DFT results

With HSE, we obtain for interstitial H next to interstitial H in α-Al2O3 (R-3c) a transition level ε(2+/0) measured from the VBM of 4.12 eV, a transition level ε(2+/0) measured down from the CBM of 3.99 eV, a transition level ε(0/2-) measured from the VBM of 7.14 eV and a transition level ε(0/2-) measured down from the CBM of 0.97 eV. With r2SCAN with HSE06 band edges, we obtain for arsenic on the zinc site (AsZn) in OZn (remark: further charges may be stable) a transition level ε(3+/+) measured from the VBM of 1.61 eV and a transition level ε(3+/+) measured down from the CBM of 0.92 eV. Calculations on a vacant niobium site (VNb) in NbO3Rb (P4mm) with r2SCAN with HSE06 band edges yield a transition level ε(+/0) measured from the VBM of 0.33 eV, a transition level ε(+/0) measured down from the CBM of 2.73 eV, a transition level ε(0/-) measured from the VBM of 1.18 eV, a transition level ε(0/-) measured down from the CBM of 1.88 eV, a transition level ε(-/2-) measured from the VBM of 1.33 eV and a transition level ε(-/2-) measured down from the CBM of 1.73 eV. Calculations on aluminum on the hafnium site paired with magnesium on the hafnium site (AlHf–MgHf) in HfO2 (Pca2_1) with HSE (remark: the host may rearrange around Al_Hf–Mg_Hf(0); the host may rearrange around Al_Hf–Mg_Hf(-1)) yield a transition level ε(0/-) measured from the VBM of 1.08 eV and a transition level ε(0/-) measured down from the CBM of 5.00 eV.